DFT results

the tetragonal Fe4TaHf5 (110) surface (P4/mmm, tetragonal) (film thickness 4.4 Å) was studied in DFT (r2SCAN), where its vacuum work function equals 4.03 eV.
Within hybrid DFT (HSE06), the tetragonal Pt5Rh (110) surface (P4/mmm, tetragonal) (film thickness 5.8 Å) is found to have a vacuum work function of 5.69 eV.
A film with its surfaces parallel to the (11-20) planes of Hg2La (thickness ~8 Å, Ga replacing the outermost Hg atoms) was studied in DFT-PBEsol, where its vacuum work function equals 3.83 eV.
The (100) surface of Fe3Pt4Ni2 (C2/m) (15.7 Å film) was studied in AM05, where its vacuum work function equals 4.25 eV.